Computed values

formula  system  theory  remark  result
Be–F pair (neutral atoms, isolated)  most stable electronic state found within the spin-unrestricted approach  scalar-relativistic r2SCAN  -  net number of unpaired spins (0.05 Å apart) 1; net number of unpaired spins (0.07 Å apart) 1; net number of unpaired spins (0.1 Å apart) 1; net number of unpaired spins (0.125 Å apart) 1; net number of unpaired spins (0.15 Å apart) 1; net number of unpaired spins (0.2 Å apart) 1
amorphous oxide with a metal composition of In:Ga:Zn = 2:3:1  O atom (bonded to 2 In and 2 Ga; to 2 In and 1 Ga without the defect; 3.32 Å from the defect) at an O vacancy holding one H (charge -1; as H on metal; the missing O was bonded to 2 In, 1 Ga and 1 Zn; nearest metals In at 1.5 Å, In at 1.8 Å, In at 2.6 Å, In at 2.8 Å and Ga at 3.4 Å)  r2SCAN  such values missed their lab check; a learned potential made the glass; metals trap two of the electrons, and in HSE06 such forms are almost never as stable as charge +1  quadrupole coupling C_Q of ¹⁷O -3.50 MHz; field-gradient asymmetry η 0.48
3R-indium monoselenide  As at an interstitial site (Asᵢ)  DD-RSH-CAM  a lower state may be missing; this method missed its lab check  highest stable charge 1 e; lowest stable charge -1 e
interstitial hydrogen in amorphous indium gallium zinc oxide (In:Ga:Zn = 3:2:1)  one H–Ga bond (1.84 Å) and one H–In bond (2.01 Å), first O neighbour of H at 2.39 Å, defect in the 0 charge state  r2SCAN  a learned potential made the glass  Bader charge of H -0.41 e
Ca and Si co-doped wurtzite GaN (8.33% and 8.33% of cation sites, respectively)  (0001) growth plane, -2% biaxial strain, one quasi-random Ga₄₀Ca₄Si₄N₄₈ simulation cell, free of domain walls  LDA  the same calculation in r2SCAN+rVV10 missed its lab check  piezoelectric constant d33,f of a clamped film (along its normal) 1.36 pm/V
free-standing (110) slab of cubic (Fm-3m) ZrO₂ with 7 cation layers  clean slab with symmetry constraints  r2SCAN+rVV10  not checked against measurements; keeps its phase only while its symmetry is held  mean bond length of O bound to 3 cations (at the surface) 2.16 Å; mean Bader charge of O bound to 3 cations (at the surface) -1.32 e
gas-phase reaction Cu(dmp) → Cu + dmp  dmp: 3-dimethylaminopropyl  ωB97M(2)//PBE0-D3(BJ)  not checked against measurements  bond dissociation enthalpy at 298 K 266.5 kJ/mol
reaction H₂* + I* → HI* + H* on Si-terminated Mo₃Si(110)  -  optB88-vdW//rev-vdW-DF2  the same calculation in rev-vdW-DF2 missed its lab check; the top lies below the separated reactants or products  activation barrier from the separately adsorbed reactants 1.09 eV